Calculated properties

When CuLaGe<sub>2</sub>Si (space group I4mm, no. 107) is calculated with MACE-MPA-0 (machine-learned potential), the shear modulus (Hill average) is 25.28 GPa, the Young's modulus (Hill average) is 68.59 GPa, the elastic constant C11 is 97.64 GPa, the elastic constant C12 is 74.23 GPa, the elastic constant C13 is 66.09 GPa and the elastic constant C33 is 108.7 GPa. When Cd3ZnS3Se (space group Pm) is calculated with Stillinger-Weber (force field), the shear modulus (Hill average) is 38.11 GPa, the Young's modulus (Hill average) is 95.52 GPa, the Poisson's ratio (Hill average) is 0.253, the longitudinal speed of sound in a polycrystal is 4.827 km/s, the transverse speed of sound in a polycrystal is 2.775 km/s and the elastic Debye temperature is 317.1 K.